Calculated properties

| compound | space group | functional | largest persistent d-electron local moment in the paramagnet [μ_B] | maximum instantaneous local moment of a d shell [μ_B] | m*/m_band |
|---|---|---|---|---|---|
| orthorhombic TiVMo2N2 | Amm2 | PBEsol+DMFT | 0.152 | 1.781 | 1.196 |